DFT results

am-SiO2 with 4.1 F per nm² of surface, ligand transfer F* + SiHCl(CH3)2 → Cl* + SiHF(CH3)2, which hands Cl to a top Si atom (originally bonded to 3 O and 1 F), 1.45 nm² supercell by r²SCAN+rVV10 (remark: one patch of a glass that a learned potential made) => interatomic Cl-Si distance in the activated complex (bond made by the reaction) 2.17 Å, interatomic Si-F distance in the activated complex (bond made by the reaction) 2.00 Å, r(Si-Cl) at the TS, bond broken 2.44 Å, r(F-Si) at the TS, bond broken 1.83 Å, lower bound on the imaginary frequency of the transition state 162 cm^-1